Computed values

[PET-OMAD-S (machine-learned potential)] Al₂LaSi₂ in P-3m1, #164: lowest zone-center optical phonon frequency (negative if imaginary) = 123.1 cm⁻¹
[PET-MAD-S 1.6 (machine-learned potential)] Si₆V₂W in C222, #21: lowest zone-center optical phonon frequency (negative if imaginary) = 176.5 cm⁻¹
[rVV10] ordered InSe₀.₇₅S₀.₂₅ in R3m, #160, +2% (0001) biaxial strain, out-of-plane dimension fixed: lowest zone-center optical phonon frequency (negative if imaginary) = 17.85 cm⁻¹
[Tersoff (force field)] zincblende Si₀.₅Ge₀.₅, +2.4% [001] uniaxial strain: lowest zone-center optical phonon frequency (negative if imaginary) = 430.0 cm⁻¹
[r²SCAN+D3(BJ)] zinc aluminate spinel, -1.5% [111] uniaxial strain: lowest zone-center optical phonon frequency (negative if imaginary) = 195.8 cm⁻¹, average high-frequency dielectric constant = 3.209, directionally averaged long-wavelength refractive index = 1.791, signed birefringence (nε − nω) = -0.010; vs measured: unstrained ZnAl2O4 (gahnite, Fd-3m): refractive index 1.8 (at 589 nm)
[PBEsol] Pb3O4 in Pbam, -0.75% biaxial strain in the (100) plane: lowest zone-center optical phonon frequency (negative if imaginary) = 29.95 cm⁻¹, average high-frequency dielectric constant = 6.905, directionally averaged long-wavelength refractive index = 2.628; vs measured: unstrained Pb3O4 (phase not stated): refractive index 2.42 (powder, at 589 nm, pigment)
[HISS] O₈Sr₃TaV in R3m, #160: lowest zone-center optical phonon frequency (negative if imaginary) = -137.0 cm⁻¹
[PET-OMat-S (machine-learned potential)] TlPd5As in P4/mmm, on the lattice of CdPd5As: lowest zone-center optical phonon frequency (negative if imaginary) = 82.13 cm⁻¹
[r2SCAN] CaHg in Cmcm, #63, at the lattice parameters of CaZn: lowest zone-center optical phonon frequency (negative if imaginary) = 50.76 cm⁻¹
[r2SCAN] monoclinic barium bismuthate in C2/m, #12, +2% equibiaxial strain in (001): lowest zone-center optical phonon frequency (negative if imaginary) = 22.56 cm⁻¹
[SevenNet-l3i5 (machine-learned potential)] Ba₂HfO₄ in Pbam, #55: lowest zone-center optical phonon frequency (negative if imaginary) = -68.85 cm⁻¹
[r2SCAN] Ca₂MgS₃ in Cc, #9: lowest zone-center optical phonon frequency (negative if imaginary) = 53.62 cm⁻¹, average high-frequency dielectric constant = 3.557, directionally averaged long-wavelength refractive index = 1.886
[r2SCAN] NaO₈W₂Y in I-4, #82: lowest zone-center optical phonon frequency (negative if imaginary) = 84.26 cm⁻¹
[SOGGA] argyrodite ClLi₆O₅P: lowest zone-center optical phonon frequency (negative if imaginary) = -102.4 cm⁻¹, average high-frequency dielectric constant = 2.788, directionally averaged long-wavelength refractive index = 1.670, signed birefringence (nε − nω) = 0.000
[MACE-MPA-0 (machine-learned potential)] CuRu₂W in Cmcm, #63: lowest zone-center optical phonon frequency (negative if imaginary) = 61.47 cm⁻¹
[Stillinger-Weber (force field)] ordered Cd₀.₈₇₅Zn₀.₁₂₅Te in P3m1, #156: lowest zone-center optical phonon frequency (negative if imaginary) = 18.51 cm⁻¹
[SevenNet-l3i5+D3(BJ) (machine-learned potential)] CsAcO2 in P63/mmc: lowest zone-center optical phonon frequency (negative if imaginary) = 25.94 cm⁻¹
[rVV10] HfSeTe in P3m1, #156, +1% equibiaxial strain in (0001): lowest zone-center optical phonon frequency (negative if imaginary) = 76.53 cm⁻¹
[r²SCAN+D3(BJ)] C₂H₆Zn in P2₁/c, #14, at 2 GPa: lowest zone-center optical phonon frequency (negative if imaginary) = 65.48 cm⁻¹
[r²SCAN+D4] ordered AlP₀.₄As₀.₆ in I-4m2, #119, at 1.5 GPa: lowest zone-center optical phonon frequency (negative if imaginary) = 81.09 cm⁻¹, average high-frequency dielectric constant = 7.782, directionally averaged long-wavelength refractive index = 2.790
[HSE06] In2Ga2As3Sb in Amm2, on the lattice of In2Ga2P3Sb: lowest zone-center optical phonon frequency (negative if imaginary) = 26.77 cm⁻¹
[r2SCAN] ordered AlP₀.₇₅As₀.₂₅ in P-4m2, #115, +2% equibiaxial strain in (001): lowest zone-center optical phonon frequency (negative if imaginary) = 105.9 cm⁻¹
[r2SCAN] CdMg₂S₂Se in Imm2, #44: lowest zone-center optical phonon frequency (negative if imaginary) = 66.99 cm⁻¹, average high-frequency dielectric constant = 4.471, directionally averaged long-wavelength refractive index = 2.114
[HSE06] CaLaNiCu in Amm2, -4.5% uniaxial strain along [001]: lowest zone-center optical phonon frequency (negative if imaginary) = 78.46 cm⁻¹